{"compound": "BaNiP2O8", "space_group": "P-3, no. 147", "method": "r²SCAN+SOC", "valence spin splitting [meV]": 0.00, "valence spin splitting coefficient α [eV Å]": 0.00, "conduction spin splitting [meV]": 0.00, "conduction spin splitting coefficient α [eV Å]": 0.00}
{"compound": "LaBN2", "space_group": "P-1, no. 2", "method": "r²SCAN+SOC", "valence spin splitting [meV]": 0.00, "valence spin splitting coefficient α [eV Å]": 0.00, "conduction spin splitting [meV]": 0.00, "conduction spin splitting coefficient α [eV Å]": 0.00}
{"compound": "KGe2Se4", "space_group": "Cm, no. 8", "method": "r²SCAN+SOC", "valence spin splitting [meV]": 110, "valence spin splitting coefficient α [eV Å]": 0.64, "conduction spin splitting [meV]": 22}
{"compound": "TlK2AsBr6", "space_group": "R3, no. 146", "method": "r²SCAN+SOC", "valence spin splitting [meV]": 0.00, "valence spin splitting coefficient α [eV Å]": 0.13, "conduction split off energy [eV]": 0.49, "conduction spin splitting [meV]": 30, "conduction spin splitting coefficient α [eV Å]": 0.53}
{"compound": "YBr2F", "space_group": "Immm, no. 71", "method": "r²SCAN+SOC", "valence spin splitting [meV]": 0.00, "valence spin splitting coefficient α [eV Å]": 0.00, "conduction spin splitting [meV]": 0.00, "conduction spin splitting coefficient α [eV Å]": 0.00}
{"compound": "GaAg2NaF6", "space_group": "P21/c, no. 14", "method": "r²SCAN+SOC", "valence spin splitting [meV]": 0.00, "valence spin splitting coefficient α [eV Å]": 0.00, "conduction spin splitting [meV]": 0.00, "conduction spin splitting coefficient α [eV Å]": 0.00}
{"compound": "silicon diselenide", "space_group": "I-42d, no. 122", "method": "r²SCAN+SOC", "valence spin splitting [meV]": 24, "valence spin splitting coefficient α [eV Å]": 0.33, "conduction spin splitting [meV]": 6}
{"compound": "Rh5CsS8", "space_group": "C2/m, no. 12", "method": "r²SCAN+SOC", "valence spin splitting [meV]": 0.00, "valence spin splitting coefficient α [eV Å]": 0.00, "conduction spin splitting [meV]": 0.00, "conduction spin splitting coefficient α [eV Å]": 0.00}